DFT results

Formula; Space group; System; Method; Result; lab value
stishovite (SiO2); P42/mnm; at 4 GPa; rSCAN; enthalpy relative to the P63/mmc structure -103.9 meV/atom; -
rock-salt gallium nitride; -; external pressure of 10 GPa; LDA; "enthalpy relative to the P63/mmc structure 95.98 meV/atom; shear modulus (Hill average) 185.9 GPa; Young's modulus (Hill average) 459.3 GPa"; "GaN (hexagonal, P63mc) at ambient pressure: Young's modulus 305 GPa (Voigt average of measured single-crystal stiffnesses); GaN (wurtzite, P63mc) at ambient pressure: shear modulus 121 GPa (single crystal, indentation)"